r2SCAN meta-GGA run on a Si dangling bond (backed by three N) with B in place of the Si near the interface of SiO2 on Si3N4, 6.8 Å into the amorphous Si3N4 from interface 1 (remark: one site in one model; not checked against measurements) finished: passivation reaction energy (negative if exothermic) exchanging atoms with α-rhombohedral B and Si (Fermi level at mid-gap of amorphous Si3N4) = -0.88 eV
HSE06 hybrid DFT run on Si dangling bond (backed by one Ge, one O and one Si) with B in place of the Si near the interface of HfO2/SiO2 on Si0.75Ge0.25(001) strained to Si, 0.6 Å into the Si0.75Ge0.25 from interface 1, the upper (001) face of Si0.75Ge0.25 against SiO2 (remark: one site in one model; not checked against measurements) finished: passivation reaction energy (negative if exothermic) exchanging atoms with α-rhombohedral B and Si (Fermi level at mid-gap of Si0.75Ge0.25) = -0.41 eV
HISS run on Si dangling bond (backed by two Si and one O) with B in place of the Si near the interface of HfO2/SiO2 on Si(001), 0.6 Å into the Si from interface 1, the upper (001) face of Si against SiO2 (remark: one site in one model; not checked against measurements) finished: passivation reaction energy (negative if exothermic) exchanging atoms with α-rhombohedral B and Si (Fermi level at mid-gap of Si) = -0.30 eV
HISS run on a Si dangling bond (backed by three O) with B in place of the Si near the interface of SiO2 on Si(001), 3.1 Å into the amorphous SiO2 from interface 1 (remark: one site in one model; not checked against measurements) finished: passivation reaction energy (negative if exothermic) exchanging atoms with α-rhombohedral B and Si (Fermi level at mid-gap of Si) = -1.23 eV
HSE06 hybrid DFT run on Si dangling bond (backed by two N and one O) with B in place of the Si near the interface of Si4O5N2 on Si(001), 4.1 Å into the amorphous Si4O5N2 from interface 1 (remark: one site in one model; not checked against measurements) finished: passivation reaction energy (negative if exothermic) exchanging atoms with α-rhombohedral B and Si (Fermi level at mid-gap of Si) = -0.95 eV